Calculated properties

r2SCAN with HSE06 band edges gives an Al_Mg center in tetragonal Ba2 Ge2 Mg1 O7 (space group P-421m, #113) a no. of unpaired e⁻ (charge +1) of 0.00, a no. of unpaired e⁻ (charge 0) of 1 and a no. of unpaired e⁻ (charge -1) of 0.00.
r2SCAN with HSE06 band edges gives Mo on V's site in V2O3(SeO4)2 (space group C2/c) a no. of unpaired e⁻ (charge +1) of 0.00, a no. of unpaired e⁻ (charge 0) of 1 and a no. of unpaired e⁻ (charge -1) of 0.00.
r2SCAN with HSE06 band edges gives V on Sc's site in BaSc2Si3O10 (space group P21/m) (in the growth that favours it most) (remark: further charges may be stable) a charge-state +2 formation energy (E_F at the VB maximum) of -3.37 eV, a charge-state +1 formation energy (E_F at the VB maximum) of -1.99 eV, a charge-state 0 formation energy (E_F at the VB maximum) of 0.46 eV and a charge-state -1 formation energy (E_F at the VB maximum) of 4.94 eV.
r2SCAN with HSE06 band edges predicts that a Si_B center in monoclinic B1 Ga7 N8 (space group Cm, #8) (in the growth that favours it most) (remark: Its formation energy is below zero at every Fermi level, so either the crystal takes up this defect in bulk, or a competing phase that would limit it isn't listed) has a formation energy with the Fermi level at midgap of -2.30 eV.
r2SCAN gives a random solid solution of Mn3Ag0.5Cu0.5N (space group Pm-3m, #221) an average Mn–Ag nearest-neighbor distance of 2.84 angstrom and an average Mn–Cu nearest-neighbor distance of 2.79 angstrom.
r2SCAN predicts that the H_i–P_Si center in sinoite (disilicon dinitride oxide) (remark: some electrons of P_Si–H_i(-4) may be the host's own; P_Si–H_i(-4) may not be converged; the host may rearrange around P_Si–H_i(-4)) has a (2-/4-) CTL above the VBM of 5.57 eV.
r2SCAN predicts that the (001) surface of γ-TeO2 (space group P212121) (ending in O over Te) has a surface energy σ of 0.59 J/m^2.
r2SCAN predicts that a (1 0 0) slab of tetragonal Al2 Tb3 (space group P42/mnm, #136) (outermost layer half a plane of Tb, subsurface 2 Al) has a work function of 3.26 eV.
r2SCAN with HSE06 band edges gives a N_O center in orthorhombic BaTi2O5 (BT2) (space group Pnma, #62) (site 4c at 0.33 0.25 0.07) (remark: further charges may be stable) a zero-phonon transition energy for electron capture by the q = 0 defect of 2.54 eV, a Franck–Condon shift for electron capture at charge 0 of 1.10 eV, a mean phonon energy E_ph for capture of an electron by the 0 charge state of 66 meV, a lower bound on the Huang–Rhys factor S for electron capture in charge state 0 of 16.8, a classical electron capture barrier for charge state 0 of 0.47 eV and a free-to-bound emission peak (radiative electron capture, initial q = 0) of 1.44 eV.
r2SCAN+rVV10 gives the (100) surface of Ba2YInS5 (space group Cmc21) (ending in Ba2YInS5 over Ba2YInS5) a position of filled surface states above the valence band edge of 0.29 eV and a directionally averaged tensile surface stress of 0.0 N/m.
HSE06 gives a (1 0 0) slab of monoclinic F2 O1 Sn2 (space group C2/m, #12) (outermost layer Sn, subsurface 2 F, from the bulk band edges) an ionization potential of 5.25 eV.
r2SCAN+rVV10 with HSE06 band edges predicts that a Tm_Zn center in orthorhombic Cs1 Te3 Tm1 Zn1 (space group Cmcm, #63) (remark: further charges may be stable) has a number of unpaired non-4f electrons (q = +1) of 0.00 and a number of unpaired non-4f electrons (q = 0) of 1.